r2SCAN+D4 run on LaSbO4 (C2/c, no. 15), (001) facet, 4.1 Å thin film finished: ionisation energy = 5.7 eV
EAM (force field) run on Pt2Ni2Cu5Al intermetallic (C2, no. 5), (100) facet, 4.2 Å thin film finished: γ_surf = 1.9 J m-2
PET-OMAD-S (machine-learned potential) run on Au3InSbBi (P2_1/m, no. 11), (010) facet, 4.1 Å thin film finished: γ_surf = 0.5 J m-2
DFT-r2SCAN run on MgSr2SO6 (Fm-3m, no. 225) finished: computed widest gap in the density of states around E_F = 2.854 eV, computed E_LUMO − E_HOMO = 2.854 eV
DFT-PBEsol run on MgCuVO4 (Cmcm), Nb substituting for V, 1 in 6 finished: cell length a = 5.736 angstrom, length of lattice vector b = 8.658 angstrom, cell length c = 6.222 angstrom, ⟨d_NN⟩ (dopant site, 4-fold coordination) = 1.861 angstrom, volume change per atom = 1.368 %
BEEF-vdW run on VNbO4 (vanadium niobium oxide) (I4_1/a, no. 88), (001) facet, 5.1 Å thin film finished: maximum spin magnetic moment on a single atom = 1.717 μ_B
DFT-r2SCAN run on Fe6Al2B (iron aluminum boride) (P-62m, no. 189) finished: net magnetization = 1.6 μB/atom
DFT-r2SCAN run on SrY2Ag2Al7 (C2/m), neutral Sr interstitial, 36-atom cell finished: DOS near E_F (about ±0.4 eV) = 0.327 states/eV per atom
SevenNet-0 (machine-learned potential) run on Co2Ni2Cu3 (R-3m) finished: K_0 = 188 GPa
DFT-r2SCAN run on Ga2HgS2Se2 (P1, no. 1) finished: cell length a = 5.682 angstrom, length of lattice vector b = 5.720 angstrom, cell length c = 6.591 angstrom
DFT-r2SCAN run on Cs6AlSb3 (cesium aluminum antimonide) (P2_1/m, no. 11), (010) facet, 9.7 Å thin film finished: ⟨d_NN⟩ = 3.290 angstrom, film thickness measured between the outermost atomic centers = 9.803 angstrom, shortest interatomic distance = 2.612 angstrom
DFT-r2SCAN run on Pd2AgS3 (palladium silver sulfide) (P-3m1, no. 164), substitutional tellurium impurity at the sulfur site (Te_S), 1-in-18 replacement finished: cell length a = 7.087 angstrom, cell length c = 5.190 angstrom, ⟨d_NN⟩ (dopant site, 4-fold coordination) = 2.664 angstrom, volume change per atom = 1.731 %
DFT-PBEsol run on Ni3AgAl4 (P4/mmm), (110) surface, 8.1 Å film finished: computed band gap = 0.0 eV
BEEF-vdW run on Sc6SbAs3S2 (P-1, no. 2), substitutional tungsten impurity at the scandium site (W_Sc) (next to 3 As, 2 S and 1 Sb), 1-in-18 replacement finished: DOS near E_F (about ±0.4 eV) = 0.369 states/eV per atom
MS-B86bl run on In2Si2O7 (C2/m, no. 12), substitutional gold impurity at the indium site (Au_In), 1-in-6 replacement finished: computed widest gap in the density of states around E_F = 1.376 eV, computed E_LUMO − E_HOMO = 1.376 eV
EV93 run on HgZnS2 (Pna21), (010) surface, 11.9 Å film finished: computed band gap = 1.8 eV